DFT results

beta-Si3N4, defect pair of a vacant nitrogen site and antisite silicon on the nitrogen sublattice (VN–SiN), defect charge -1, S = 1/2, N positions (3 × Si, d_avg = 1.74 Å) and (3 × Si, d_avg = 1.74 Å), ~C1 point symmetry by r2SCAN on HSE06 geometries (remark: this charge is never the stable one) → summed spin population Σρ(N) 0.25 electrons, summed spin population Σρ(Si) 0.75 electrons